LuLi6Se8 (space group Fm-3m) by r²SCAN -> N(E) within ~0.4 eV of EF 0.945 states/eV per atom
TaNi7 (space group C2/m, monoclinic), FM ordering by SCAN+rVV10 -> N(E) within ~0.4 eV of EF 0.998 states/eV per atom, spin polarisation near the Fermi level -40.98 %, maximum site-projected spin moment 0.753 Bohr magnetons
ScHf2Fe9 (space group R-3m, rhombohedral) by vdW-DF2 -> N(E) within ~0.4 eV of EF 1.156 states/eV per atom, spin polarisation near the Fermi level -12.40 %, maximum site-projected spin moment 1.636 Bohr magnetons
CoRh3Bi4P4 (space group P1, triclinic), under biaxial strain of -3% in the (100) plane, other dimensions fixed by GGA-PBEsol (remark: doubtful: the average over energy may be far from the value at the Fermi level itself, and can even change the other way) -> N(E) within ~0.4 eV of EF 0.205 states/eV per atom
Pd3TaTeSe7 (space group Pm, monoclinic), ε_[001] = -2.4%, uniaxial by LDA -> N(E) within ~0.4 eV of EF 0.446 states/eV per atom
Rh2O3(II)-type Fe2O3 (space group Pbcn), +1% uniaxial strain along [100] by GGA-PBEsol -> N(E) within ~0.4 eV of EF 0.801 states/eV per atom, spin polarisation near the Fermi level -81.58 %, maximum site-projected spin moment 0.859 Bohr magnetons; vs observed: unstrained Fe2O3 (α, corundum, R-3c): ordered moment = 5 μB (for Fe, approximate, neutron diffraction)
TaNbCo4 (space group P63mc), no spin by WC -> N(E) within ~0.4 eV of EF 1.454 states/eV per atom
Al2TaC2 (space group C2/m), Immm order by r²SCAN -> N(E) within ~0.4 eV of EF 0.375 states/eV per atom, energy relative to the ordered C2/c structure 39.64 meV atom⁻¹